First-principles data

chlorine-terminated Si(001)-2×1 surface, neutral Ga atom on Si's site, in-plane supercell area 2.36 nm²; RPBE//r²SCAN+rVV10 (remark: r2SCAN+rVV10 missed its lab check); layer-9-to-layer-6 segregation energy, negative values favour segregation: -0.02 eV; segregation energy from the ninth atomic layer to the top atomic layer, with that site's Cl gone to the gas as ½ Cl2 (negative if favourable): 1.04 eV
chlorine-terminated Ge(001)-2×1 surface, neutral As atom on Ge's site, in-plane supercell area 1.28 nm²; RPBE//r²SCAN+rVV10 (remark: r2SCAN+rVV10 missed its lab check); layer-9-to-layer-6 segregation energy, negative values favour segregation: -0.10 eV; segregation energy from the ninth atomic layer to the top atomic layer, with that site's Cl gone to the gas as ½ Cl2 (negative if favourable): 0.20 eV
chlorine-terminated Ge(001)-2×1 surface, neutral Si atom on Ge's site, in-plane supercell area 1.28 nm²; RPBE//r²SCAN+rVV10 (remark: r2SCAN+rVV10 missed its lab check); layer-9-to-layer-6 segregation energy, negative values favour segregation: 0.00 eV
chlorine-terminated Si(001)-2×1 surface, neutral Sn atom on Si's site, in-plane supercell area 2.36 nm²; ωB97M-V//r²SCAN+rVV10 (remark: r2SCAN+rVV10 missed its lab check); layer-9-to-layer-6 segregation energy, negative values favour segregation: -0.01 eV